DD-r2SCAN run on ordered Hf0.5Zr0.5O2 (Pc, #7), Ag atom occupying a Hf lattice site, spin magnetic moments of 1 and 0 μB in charge states -2 and -3, respectively (remark: such values missed their lab check) finished: emission FWHM at 0 K for electron capture in charge state -2 = 0.58 eV
HSE06 run on V_O + N near the interface of a-Al2O3 on a-InGa3Zn2O8, in the amorphous Al2O3, 0.7 Å away from interface 1 (remark: one site in one model; the passivant doesn't stay bonded at the defect; includes a wider rearrangement of the stack; an unsure charge correction; this method missed its lab check) finished: (+5/+4) charge transition level above the VBM of amorphous InGa3Zn2O8 = 1.43 eV